First-principles data

With PBEsol + harmonic transition-state theory on rescaled r2SCAN geometries and vibrations, we obtain for P migration by the interstitial mechanism in W [Im-3m] (under 1 bar each of PH3 and H2, as if the solution stayed dilute and no compound formed) (remark: not checked against measurements; the barrier differs much at the rougher settings that chose the path) a log₁₀ of the permeability Φ (atoms m⁻¹ s⁻¹) at 100 °C of -55.9, a log₁₀ of the permeability Φ (atoms m⁻¹ s⁻¹) at 400 °C of -21.1 and a log₁₀ of the permeability Φ (atoms m⁻¹ s⁻¹) at 800 °C of -4.8.
Calculations on P interstitial migration in Al₃Sc (scandium trialuminide) [No. 221] (p(P2) = 1 bar, dilute-solution approximation, compound formation neglected) with RPBE + harmonic transition-state theory on rescaled r2SCAN geometries and vibrations (remark: not checked against measurements) yield a log₁₀ of the permeability Φ (atoms m⁻¹ s⁻¹) at 100 °C of -19.2, a log₁₀ of the permeability Φ (atoms m⁻¹ s⁻¹) at 400 °C of -2.7 and a log₁₀ of the permeability Φ (atoms m⁻¹ s⁻¹) at 800 °C of 5.0.
Calculations on O interstitial migration in Pd₂Si (dipalladium silicide) [No. 189] (∥ [001] (fastest axis), P_H₂O = P_H₂ = 1 bar, dilute behavior assumed, formation of compound phases excluded) with r2SCAN + harmonic transition-state theory (remark: not checked against measurements; one saddle of the network is mostly a move of host atoms, with an assumed prefactor; reaching this path from the most stable site may cost more) yield a log₁₀ of the permeability Φ (atoms m⁻¹ s⁻¹) at 100 °C of -16.9, a log₁₀ of the permeability Φ (atoms m⁻¹ s⁻¹) at 400 °C of -0.1 and a log₁₀ of the permeability Φ (atoms m⁻¹ s⁻¹) at 800 °C of 7.8.
With r2SCAN+rVV10 + harmonic transition-state theory on rescaled r2SCAN geometries and vibrations, we obtain for H interstitial migration in Ir (iridium) [No. 225] (in H₂ at 1 bar, quantum tunnelling not included, treated as a dilute solid solution with no compound phases) (remark: the same calculation in r2SCAN missed its lab check on activation energies) a log₁₀ of the permeability Φ (atoms m⁻¹ s⁻¹) at 100 °C of 0.1, a log₁₀ of the permeability Φ (atoms m⁻¹ s⁻¹) at 400 °C of 8.7 and a log₁₀ of the permeability Φ (atoms m⁻¹ s⁻¹) at 800 °C of 12.7.